Computed values

PBE+U run on KV3Ge2O9 (P63/mmc) finished: net moment = 0.4 μB per atom
vdW-DF2 run on CrMnO6Ti2 (R3) finished: net moment = 0.7 μB per atom
DFT-PBE run on O2S2Sn3Ti3 (C2) finished: net moment = 0.1 μB per atom
DFT-PBE run on Fe21Ge6Mg2 (Fm-3m) finished: net moment = 1.7 μB per atom
DFT-PBEsol run on FeNbO6Pb2 (P4/mmm), strained +1.5% in shear between [001] and [100] finished: net moment = 0.3 μB per atom
WC run on CoFe (Cmmm), +4.5% uniaxial strain along [100], other dimensions held finished: net moment = 2.2 μB per atom [measured: unstrained CoFe (Pm-3m): saturation moment per atom 2.5 μB (0 K)]
DFT (r2SCAN) run on F6RbV (P42/mcm) finished: net moment = 0.0 μB per atom
rev-vdW-DF2 run on iron(II) selenide (Cmme), ε_[010] = +1.5%, uniaxial finished: net moment = 0.0 μB per atom